Ba₃FeTa₂O₉ (P3̄m1), under biaxial strain of +3% in the (0001) plane by PBEsol => density of states within about 0.4 eV of the Fermi energy 0.208 states/eV per atom, spin polarization around the Fermi energy -99.95 %, largest atomic spin magnetic moment 3.574 μ_B, strain energy 21.59 meV atom⁻¹, average of the two in-plane principal stresses (tension taken as positive) 8.174 GPa
Al₄Zr₂C₅ (R3̄m), +1.5% uniaxial deformation along [11̄00] by r2SCAN => density of states within about 0.4 eV of the Fermi energy 0.151 states/eV per atom, strain energy 2.841 meV atom⁻¹, uniaxial tensile stress (negative in compression) 5.095 GPa
MgHg2Hf3Ti3Ag3 (Cmm2), +0.5% uniaxial strain along [010] by optPBE-vdW => density of states within about 0.4 eV of the Fermi energy 0.667 states/eV per atom
NbMo₂Mn₆Si₃ (C2/m) by r2SCAN => density of states within about 0.4 eV of the Fermi energy 0.702 states/eV per atom
Ta4CoCu3Al4 (Amm2), at 20 GPa by optB88-vdW => density of states within about 0.4 eV of the Fermi energy 0.682 states/eV per atom
TaNb₁₀ (C2/m) by AM05 => density of states within about 0.4 eV of the Fermi energy 1.415 states/eV per atom
URuB₄ (Cmmm), +1% uniaxial deformation along [001] by HSE06 => density of states within about 0.4 eV of the Fermi energy 0.333 states/eV per atom
HT-TiPtGe, under biaxial strain of -1.5% in the (001) plane by BLYP (remark: doubtful: the average over energy may be far from the value at the Fermi level itself, and can even change the other way) => density of states within about 0.4 eV of the Fermi energy 0.474 states/eV per atom
MnAl6 (Cmcm), -1.5% uniaxial strain along [001] by PBEsol => density of states within about 0.4 eV of the Fermi energy 0.346 states/eV per atom, strain energy 1.565 meV atom⁻¹, uniaxial tensile stress (negative in compression) -2.258 GPa
Li₂RuO₃ (C2/m) by r2SCAN => density of states within about 0.4 eV of the Fermi energy 0.418 states/eV per atom
TiPtS₂Se₂ (P3̄m1) by GFN1-xTB (tight binding) (remark: doubtful: it relaxed to a cell whose proportions differ from the given one's by over 8%) => density of states within about 0.4 eV of the Fermi energy 1.216 states/eV per atom
Zr₆O₃N (R3̄) by r2SCAN => density of states within about 0.4 eV of the Fermi energy 0.376 states/eV per atom, total-energy difference E − E(ordered R3) 3.224 meV atom⁻¹